Computed values

At the ωB97M-V//ωB97X-D3(BJ) level, gaseous InMe2(SiMe3) (name: dimethyl(trimethylsilyl)indium) shows an In(5p) character of the attached electron's orbital at the anion's equilibrium geometry of 61 %, an In(5s) character of the attached electron's orbital at the anion's equilibrium geometry of 14 %, a C(2p) character of the attached electron's orbital at the anion's equilibrium geometry of 6 %, a H(1s) character of the attached electron's orbital at the anion's equilibrium geometry of 5 %, a share of the attached electron's orbital in the relaxed anion not accounted for by the isolated atoms' occupied shells of 7 % and an RMS radius of the excess-electron orbital in the relaxed anion of 2.4 Å.
According to ωB97M-V//ωB97X-D3(BJ), gaseous InHMe2 (name: hydridodimethylindium) has an In(5p) character of the attached electron's orbital at the anion's equilibrium geometry of 60 %, an In(5s) character of the attached electron's orbital at the anion's equilibrium geometry of 16 %, a H(1s) character of the attached electron's orbital at the anion's equilibrium geometry of 7 %, a C(2p) character of the attached electron's orbital at the anion's equilibrium geometry of 6 %, a share of the attached electron's orbital in the relaxed anion not accounted for by the isolated atoms' occupied shells of 7 % and an RMS radius of the excess-electron orbital in the relaxed anion of 2.3 Å.